{"compound": "clean Mo(110)", "system": "surface Mo atom (bonded to 10 Mo, and to C of the adsorbate; 0.1 Å above the adsorbate-free surface's top heavy atom) beside intact adsorbed COS, coverage 0.89 × 10¹⁴ cm⁻²", "method": "r2SCAN ΔSCF on r2SCAN+rVV10 geometries", "remark": "its lab check passed, but had no case like this; partly dissociated, with a bond stretched by over 18%; at best metastable, as a reacted form is lower", "core-level Mo 3d5/2 binding energy (from the Fermi level, calibrated to one measured line) [eV]": 227.74, "core-level Mo 3d5/2 binding-energy shift (relative to the substrate's own line) [eV]": -0.15, "initial-state part of the Mo 3d5/2 shift (relative to the substrate's own line) [eV]": -0.07, "final-state (screening) part of the Mo 3d5/2 shift (relative to the substrate's own line) [eV]": -0.08}
{"compound": "hydroxyl-terminated hexagonal La2O3(0001) with a surface OH density of 10.0 nm⁻²", "system": "Mo atom (bonded to 2 O and 2 Cl, and to 2 O of the surface) of intact adsorbed MoO2Cl2, coverage 0.83 × 10¹⁴ cm⁻²", "method": "r2SCAN ΔSCF on r2SCAN+rVV10 geometries", "remark": "its lab check passed, but had no case like this; one of several forms of this termination; the surface is metastable, as it has a lower form; partly dissociated, with a bond stretched by over 18%; its calibration, in a metal, may not carry over; a bond of the surface opens; a little less sure, as it converged slowly; less sure for a transition metal in a compound", "core-level Mo 3d5/2 binding energy (from the vacuum level of the adsorbate-free surface, calibrated to one measured line) [eV]": 235.96}